r²SCAN gives a neutral As interstitial in In3GaAs4 in P-4m2 (32-atom cell) a maximum change in position of a host atom of 1.274 Å. r²SCAN gives a neutral Ta-on-Nb antisite (next to 10 Co, 2 Cu, 3 Nb and 1 Ta) in Cu₂Co₆Nb₃Ta in Cm, no. 8 (36-atom cell) (remark: doubtful: the cells may differ in a second way, such as a distortion that only some of them made, so their differences needn't come from the stated change) a maximum change in position of a host atom of 0.170 Å. r2SCAN+D3(BJ) predicts that a neutral Sn vacancy (site 2 of 2) in TaSn4Se10 in P-3m1 (45-atom cell) (remark: doubtful: the cells may differ in a second way, such as a distortion that only some of them made, so their differences needn't come from the stated change) has a maximum change in position of a host atom of 1.721 Å. r²SCAN gives the neutral O interstitial in TiZr₂NaF₁₁ in C2/m, no. 12 (30-atom cell) a maximum change in position of a host atom of 2.772 Å. r²SCAN gives a neutral H interstitial in Cs5Nb2S4Br9 in Immm (40-atom cell) a maximum change in position of a host atom of 1.025 Å. r²SCAN predicts that the neutral He interstitial in SnAg₂Pd₉ in P4/mmm, no. 123 (24-atom cell) has a maximum change in position of a host atom of 0.164 Å. r²SCAN predicts that the neutral O interstitial in Pd₂BaP in I4₁/amd, no. 141 (32-atom cell) has a maximum change in position of a host atom of 0.499 Å. r²SCAN predicts that the neutral Cu interstitial in ordered Hg₀.₁₂₅Zn₀.₈₇₅S in Cm, no. 8 (32-atom cell) has a maximum change in position of a host atom of 0.819 Å. r²SCAN predicts that a neutral C interstitial in TaNbC2 in P-6m2 (32-atom cell) has a maximum change in position of a host atom of 0.237 Å. r²SCAN predicts that the neutral Te self-interstitial in scandium monotelluride in P4/nmm, no. 129 (32-atom cell) has a maximum change in position of a host atom of 0.831 Å. r²SCAN predicts that the neutral H interstitial in RuK₂O₂F₄ in C2/m, no. 12 (36-atom cell) has a maximum change in position of a host atom of 0.187 Å. HSE gives a neutral Al vacancy defect in AlGa₂N₂P in Imm2, no. 44 (30-atom cell) a maximum change in position of a host atom of 0.559 Å. r²SCAN gives a neutral H interstitial in Hf2RuRh in Fm-3m (32-atom cell) a maximum change in position of a host atom of 0.263 Å. r²SCAN predicts that the neutral Te self-interstitial in ordered Hg₀.₈₇₅Zn₀.₁₂₅Te in Amm2, no. 38 (32-atom cell) (remark: doubtful: the cell, or its vacuum, may be too small for this result) has a maximum change in position of a host atom of 1.692 Å. r²SCAN gives the neutral H interstitial in Ga₅Mn₆ in P6₃/mmc, no. 194 (44-atom cell) a maximum change in position of a host atom of 0.202 Å. r²SCAN gives the neutral N self-interstitial in Cr₂ZrHf₂N₅ in R3̄m, no. 166 (40-atom cell) a maximum change in position of a host atom of 0.649 Å.